DFT results

Au2KRb3As2 in Pm / r2SCAN+rVV10 / band-gap shift per unit pressure -27.7 meV/GPa / calculated volume deformation potential of the band gap a_V 0.62 eV / calculated a_V (lowest direct gap) 0.62 eV / bulk modulus of elasticity 22.3 GPa
TiP2O6F2 in P-3m1 / r2SCAN+rVV10 / band-gap shift per unit pressure 22.1 meV/GPa / calculated volume deformation potential of the band gap a_V -0.51 eV / calculated a_V (lowest direct gap) -0.51 eV / bulk modulus of elasticity 23.2 GPa